DFT results

crystal & symmetry & system & functional & remark & ⁵⁹Co nuclear quadrupole coupling constant [MHz] \\
\hline
cubic Y2O3 & Ia-3 & Co on Y's site, charge +2, spin 3, on the Y site with 6 O at a mean 2.28 Å, about C1 symmetry, nucleus: Co with 4 O at 1.83 to 1.85 Å, part of the defect and with the most spin & DD-PBE0 on HSE06 geometries & not checked against measurements; a lower, rearranged state exists; the sign means little, as η is near 1 & 39.3 \\